Cr2BeB2 in P4/mbm by r²SCAN → ρλ product along the least favorable axis 20.6 ×10⁻¹⁶ Ω m², degree of spin polarization of the current -98 %
Y2Pd3ZnGe4 in P-4m2 by r²SCAN → ρλ product along the least favorable axis 22.2 ×10⁻¹⁶ Ω m²